Within DFT-r2SCAN, migration of the Ti(B)–V(B) pair in zinc-blende BN (doubly negative) is found to have a migration barrier for 3D diffusion of 4.95 eV.

Al(i) migration in zinc-blende BAs (singly positive) was studied in DFT-r2SCAN (remark: In r2SCAN a form with the displaced host atom further from the guest, or the host further rearranged, lies up to 0.7 eV below the lowest compact form), where its migration barrier for 3D diffusion equals 0.91 eV.

Ta migration by the interstitial mechanism in MoS2 (P63/mmc) (bulk 2H, charge 0, unpaired electrons: 5) was studied in DFT-r2SCAN (remark: In r2SCAN a form with the displaced host atom further from the guest, or the host further rearranged, lies up to 0.6 eV below the lowest compact form; If the spin changes on the way, to 1 unpaired electrons, the barrier in r2SCAN could be as low as 1.76 eV; If the spin changes on the way, to 3 unpaired electrons, the barrier in r2SCAN could be as low as 1.78 eV), where its migration barrier in the (0 0 1) plane equals 2.37 eV and its upper bound on the 3D migration barrier equals 3.39 eV.

Ni(i) migration in wurtzite GaN (net charge 0) was studied in DFT-r2SCAN (remark: this method missed its lab check), where its migration barrier in the (0 0 1) plane equals 0.91 eV.